First-principles data

formula  space group  system  theory  remark  result
the gas-phase ion-pair formation e⁻ + ScCl2(SMe) → ScCl(SMe)⁺ + Cl⁻ + e⁻  -  -  ωB97M-V//ωB97X-D3(BJ)  not checked against measurements  minimum energy thermochemically required for the reaction at 0 K 8.16 eV
SiHF* → SiH* + F* on the Mo/Si-terminated (110) surface of tetragonal MoSi2  -  -  RPBE//rev-vdW-DF2  not checked against measurements  reaction energy for separately adsorbed reactants and products 0.30 eV
InGaZnO4 (amorphous, low density, 5.24 g/cm³)  -  Ga atom (bonded to 4 O; 3.84 Å from the defect) at an O vacancy holding one H (charge -1; as H on metal; the missing O was bonded to 2 In and 1 Ga; nearest metals Ga at 1.8 Å, In at 2.2 Å, In at 2.5 Å, Ga at 3.2 Å and In at 3.5 Å)  LAK on r²SCAN geometries  such values missed their lab check; a learned potential made the glass; metals trap two of the electrons, and in HSE06 such forms are almost never as stable as charge +1; includes a lasting rearrangement of the glass  NQCC C_Q for Ga-71 -27.0 MHz
the reaction Ni(acac)2* → Ni(CH3C(O)CC(CH3)O)(acac)* + H* on Al/Ni-terminated NiAl(110) precovered with 21.9 Ni per nm²  -  1.64 nm² cell, acac: acetylacetonate  r²SCAN+rVV10//rev-vdW-DF2  the same calculation in rev-vdW-DF2 missed its lab check on clean surfaces' barriers; the surface itself rearranges; may include the slab's own magnetism; the program warned about an electronic state  ETS − E(gas-phase reactant) -2.40 eV
gaseous PH2Cl  -  name: chlorophosphine  B2GP-PLYP-D3(BJ)//ωB97X-D3(BJ)  -  vertical ionization energy 10.17 eV
α-gallium(III) nitride  -  boron interstitial defect (B(i)), charge +3, no free-carrier scattering, 1e20 defects/cm³  HSE06 (partly with r²SCAN force constants) + T-matrix and Boltzmann transport  the same calculation in r2SCAN missed its lab check on dopants that give free carriers; the defect's scattering is probably a little low; from a small supercell, whose images affect the defect strongly  in-plane (⊥ c) lattice thermal conductivity at 300 K 68.3 W m-1 K-1; phonon thermal conductivity parallel to the c-axis at T = 300 K 70.5 W m-1 K-1
Al on Ru's site in amorphous Ru50Zr50  -  mean over sites  PBEsol on r²SCAN geometries  the same calculation in r2SCAN missed its lab check; a learned potential made the glass; some hops differ from the host atom's; sites were chosen for an easy hop of the host's atom  vacancy-assisted diffusion activation energy measured from the Ru self-diffusion value (difference of migration barriers, less the binding to the vacancy) 0.44 eV
reaction [Hg(NH3)3(H2O)2]²⁺ + NH3 ⇌ [Hg(NH3)4]²⁺ + 2 H2O in aqueous solution  -  -  ωB97M-V/SMD//B3LYP-D4 with no outer waters  this method missed its lab check; the method's mean absolute error on like measurements is 8.1 log units  lg K for complex formation at 25 °C 4.8; standard molar Gibbs energy of reaction at 25 °C -27.1 kJ mol⁻¹
amorphous form of Ga2O3  -  O atom (bonded to 3 Ga; 2.85 Å from the defect) at an O vacancy holding one H (charge -1; as H on metal; the missing O was bonded to 3 Ga; nearest metals Ga at 1.8 Å, Ga at 1.9 Å, Ga at 2.4 Å, Ga at 3.3 Å and Ga at 3.6 Å)  LAK on r²SCAN geometries  such values missed their lab check; a learned potential made the glass; metals trap two of the electrons, and in HSE06 such forms are almost never as stable as charge +1  oxygen-17 quadrupolar coupling C_Q 4.81 MHz
[Zn(C2H8N2)2(H2O)2]2+ in water  -  octahedral, singlet, ligand bound by 4 amine N; ligand, in any protonation state: ethylenediamine  B3LYP-D4/C-PCM with no outer waters  -  harmonic frequency of the highest-energy normal mode 3837 cm⁻¹
CoSi2 (cobalt disilicide)  Fm-3m  fluorite-type structure, under a constant hydrostatic tension of 2 GPa, in tension along [100], other stresses relaxed, stress and strain counted from the hydrostatic state  PBEsol  past the first instability in r2SCAN  true stress at 45% elongation 38.0 GPa; true stress at 47.5% elongation 38.6 GPa; true stress at 50% elongation 38.9 GPa; true stress at 52.5% elongation 39.0 GPa; true stress at 55% elongation 39.1 GPa; true stress at 57.5% elongation 39.1 GPa
trivalent Si center back-bonded to two Si atoms and one O atom near the Si(001)/HfO2 interface  -  0.4 Å into the Si from interface 1, the upper (001) face of Si against HfO2, total charge +1, reaction: among the atoms of Si-H + H in a bond of the channel, a step that breaks Si-H, Si-O and Si-H and forms Si-Si, Si-H, O-H and Hf-O  HSE06  one path at one site in one model; a more direct path may be much lower; not checked against measurements  ETS − EIS 2.87 eV; Ea,rev 2.08 eV
the gas-phase reaction HfCpCl3 + Si(OH)3(Si(OH)3) → Hf(Si(OH)3)CpCl2 + SiCl(OH)3  -  second reactant: a molecular model of an oxygen vacancy, which is an Si-Si bond; surface modeled: silica  ωB97X-D3(BJ)  -  interatomic distance R(Hf-Si) of the newly created bond in the first product 2.68 Å; Mayer bond order of the new Hf-Si bond in the first product 0.94; net atomic charge of Hf in the first product by Hirshfeld partitioning 0.49 e; length of the new silicon–chlorine bond in the second reaction product 2.06 Å; MBO of the newly formed Si–Cl bond in product 2 1.13; Hirshfeld partial charge q(Si) in the second product 0.52 e
the aqueous equilibrium [Ca(H2O)8]²⁺ + F⁻ ⇌ [CaF(H2O)7]⁺ + H2O  -  -  ωB97M-V/SMD//B3LYP-D4 with 12 explicit outer waters  this method missed its lab check; the method's mean absolute error on like measurements is 1.8 log units  lg K for complex formation at 25 °C 3.2; standard molar Gibbs energy of reaction at 25 °C -18.1 kJ mol⁻¹
monoclinic (P21/c) HfO2 with Gd on 3.12% and Sc on 3.12% of cation sites and compensating vacancies on 1.56% of O sites  -  stress-free, one quasi-random Hf30GdScO63 cell  HSE06  not checked against measurements  min(apc, bpc, cpc) 5.144 Å; intermediate pseudo-cubic cell parameter 5.187 Å; largest of the three pseudocubic cell lengths 5.304 Å
reactant complex of the gas-phase abstraction Pt(MeCp)(CH3)3 + H → Pt(cyclo[C(CH2)CHCHCHCH])(CH3)3 + H2  -  doublet  PBE0-D3(BJ)//ωB97X-D3(BJ)  not checked against measurements  H_rel (298 K, separated reactants as zero) 0.6 kJ mol⁻¹